Simulation summary

## akimotoite (magnesium metasilicate), (0001) face, 18.3-Å-thick slab
RPBE+D3 results
remark: doubtful: it includes the strain energy of another functional's geometry
surface energy γ: 1.49 J/m^2

## Al2InP2As(100) surface (Imm2), 8.0-Å-thick slab
HSE06 results
computed lowest direct band-gap energy E_dir: 2.305 eV

## silver indium sulfide(100) surface (Pna2_1), 10.5-Å-thick slab
PBEsol results
surface energy γ: 0.40 J/m^2

## Cu2O (Pn-3m), (111) surface, 9.8 Å film
PBE+U+D3(BJ) results
remark: doubtful: it includes the strain energy of another functional's geometry
surface energy γ: 1.31 J/m^2

## ScAlO3 (R-3), (11-20) surface, 10.2 Å film
PBE results
ionization potential (IP): 6.36 eV

## WMoSe2Te2 (P3m1), neutral Se vacancy (site 3 of 4), 36-atom cell, from the pure elements
PET-OMat-S (machine-learned potential) results
remark: doubtful: it includes the strain energy of another functional's geometry
ΔE_f: 3.03 eV

## CaAu2Cd, (110) film, about 7 Å thick, with Ag for the outermost Ca
WC results
workfunction: 4.51 eV

## manganese pyrovanadate(110) surface (C2/m), 10.0-Å-thick slab
PBE+U results
largest single-site spin moment (m_max): 4.549 μB

## WSiC2 (P3m1), (11-20) surface, 6.2 Å film
PBEsol results
average nearest-neighbour interatomic distance: 1.880 Å
slab thickness d between the centres of the outermost atoms: 4.906 Å
shortest nearest-neighbor distance: 1.797 Å

## LaCuOS (P-6m2), (11-20) surface, 8.0 Å film
SCAN results
CBM depth below vacuum: 1.41 eV

## SiGe3H, two-dimensional (2D) nanosheet, F substituted for the outermost H atoms
PBEsol results
average nearest-neighbour interatomic distance: 2.146 Å
vertical distance between the top and bottom atoms: 13.99 Å
nearest-neighbor distance between a substituted site and the rest of the film: 1.758 Å

## 2H-zinc sulfide(11-20) surface, 5.7-Å-thick slab
PBE results
computed lowest direct band-gap energy E_dir: 2.861 eV
lab value: bulk ZnS (2H, P63mc): band gap 3.91 eV (2 K, gap at Gamma)

## 4H-Ge (P63/mmc), (0001) surface, 20.0 Å film, hydrogen-capped
PBE results
workfunction: 4.28 eV

## HfAl2 (Fd-3m), Au substituting for Al, 6.25% Au
r2SCAN results
cell parameter a: 7.428 Å
⟨d⟩ from the doped site to its 6 NNs: 2.596 Å
ΔV_atom/V_atom: 0.118 %

## CuP2 (P21/c), Ag substituting for Cu, 1 in 8
PBEsol results
cell parameter a: 5.796 Å
unit-cell parameter b: 4.799 Å
c: 7.481 Å
⟨d⟩ from the doped site to its 5 NNs: 2.493 Å
ΔV_atom/V_atom: 2.121 %

## silicon carbide (C2), neutral silicon-on-carbon antisite defect (site 1 of 3), supercell size: 30 atoms, chemical potential limit: C-rich
PET-MAD-S 1.6 (machine-learned potential) results
ΔE_f: 3.73 eV